DFT results

- elementary step CH3CHCHC* + * → CH2CHCHC* + H* on Rh(100): harmonic transition-state theory on r²SCAN+rVV10//rev-vdW-DF2 (remark: the same calculation in rev-vdW-DF2 missed its lab check on barriers) log10 of the forward rate constant in s⁻¹ (200 °C) 8.2, log10 of the forward rate constant in s⁻¹ (300 °C) 8.9, log10 of the forward rate constant in s⁻¹ (400 °C) 9.4, log10 of the backward rate constant in s⁻¹ (300 °C, per site at unit coverages) 5.7
- elementary step cyclo[CCCH2CH2CCHCH2CH2]* + O* -> cyclo[CCCH2CH2CCCH2CH2]* + OH* on the Ir(100) surface: harmonic transition-state theory on r²SCAN+rVV10//rev-vdW-DF2 (remark: the same calculation in rev-vdW-DF2 missed its lab check on barriers) log10 of the forward rate constant in s⁻¹ (200 °C, per site at unit coverages) 0.9, log10 of the forward rate constant in s⁻¹ (300 °C, per site at unit coverages) 3.1, log10 of the forward rate constant in s⁻¹ (400 °C, per site at unit coverages) 4.6, log10 of the backward rate constant in s⁻¹ (300 °C, per site at unit coverages) -1.6
- reaction Ru(PhEt)* → Ru* + PhEt* on Ru(10-11), PhEt: ethylbenzene: harmonic transition-state theory on RPBE//rev-vdW-DF2 (remark: DFT didn't follow the whole path) log10 of the forward rate constant in s⁻¹ (200 °C) -0.4, log10 of the forward rate constant in s⁻¹ (300 °C) 1.9, log10 of the forward rate constant in s⁻¹ (400 °C) 3.5, log10 of the backward rate constant in s⁻¹ (300 °C, per site at unit coverages) 4.5